CaFeGe (P4/nmm); r2SCAN+rVV10; largest atomic moment: 2.85 μB; magnetisation: 0.00 T; size of the spin polarisation at Fermi level: 0.0 %; lead of parallel spins over the best other order: -163 meV per magnetic atom